formula, symmetry, system, theory, remark, isotropic ⁶⁹Ga hyperfine coupling a [MHz], axial ⁶⁹Ga hyperfine coupling b (A∥ = a + 2b) [MHz]
beta-gallia, "C2/m, #12", "substitutional fluorine impurity at the oxygen site paired with a substitutional titanium impurity at the gallium site (F_O–Ti_Ga), charge +1, spin 1/2, on the O site with 3 Ga at a mean 1.91 Å and the Ga site with 6 O at a mean 2.00 Å, about C1 symmetry, nucleus: Ga with 4 O at 1.82 to 1.87 Å, 3.39 Å from the atom with the most spin", PBEsol on HSE06 geometries, the isotropic part lacks core polarization, 23.7, 0.68
wurtzite gallium(III) nitride, "P6₃mc, #186", "substitutional manganese impurity at the gallium site paired with a substitutional sulfur impurity at the nitrogen site (Mn_Ga–S_N), charge +1, spin 2, about Cs symmetry, nucleus: Ga with 4 N at 1.93 to 1.96 Å, 3.28 Å from the atom with the most spin, mean of 2 alike", PBEsol on HSE06 geometries, the isotropic part lacks core polarization, 21.4, 1.25
zinc-blende GaAs, F-43m, "interstitial Ta, charge +1, spin 1, about C3v symmetry, nucleus: Ga with 4 As at 2.44 to 2.48 Å, 4.75 Å from the atom with the most spin, mean of 3 alike", r2SCAN on HSE06 geometries, the isotropic part lacks core polarization; in a test radical the isotropic part was over 25% off the all-electron value, 8.79, 0.36